Q: What does r²SCAN give for Sc2Se3 (space group P-31c, no. 163)?
A: The electron polaron coupling constant α is 1.34, the stabilisation energy of the electron polaron is 49 meV, the polaron-renormalized electron effective mass is 1.2 m₀, the hole Fröhlich coupling constant is 0.945, the binding energy of the hole polaron is 34 meV and the polaron-renormalized hole effective mass is 0.55 m₀.

Task: estimate the HSE06 + spin-orbit coupling result for holes in K4Be3O5 (space group C2/c) (remark: The holes are so heavy that they may hop rather than move in bands, which the calculation assumes).
Answer: maximum PF/τ at 300 K 5.6 ×10¹⁰ W/(m K² s), maximum PF/τ at 600 K 7.8 ×10¹⁰ W/(m K² s) and maximum PF/τ at 900 K 9.4 ×10¹⁰ W/(m K² s)

Task: estimate the HSE06 + spin-orbit coupling result for electrons in the conduction band of YF3 (space group P63/m, no. 176).
Answer: thermopower at 600 K for a doping level of 1e+18 cm⁻³ -679 μV/K, thermopower at 600 K for a doping level of 1e+19 cm⁻³ -481 μV/K, thermopower at 600 K for a doping level of 1e+20 cm⁻³ -289 μV/K and thermopower at 600 K for a doping level of 1e+21 cm⁻³ -142 μV/K

Q: What does r²SCAN give for half-Heusler IrTiSb?
A: The high-frequency dielectric constant is 16.2, the ionic contribution to the dielectric constant is 8.09, the optical refractive index is 4.03, the Δn is 0.000, the sub-bandgap reflectance is 0.363 and the electronic polarisability is 11.5 Å³ per formula unit.